DFT results

Cs2NaInH6 [Fm-3m], at 4.5 GPa by evGW@r2SCAN -> computed minimum direct band gap 4.439 eV
Na<sub>2</sub>CaZnF<sub>6</sub> [Fm-3m, no. 225] by DFT-PBEsol -> computed minimum direct band gap 4.529 eV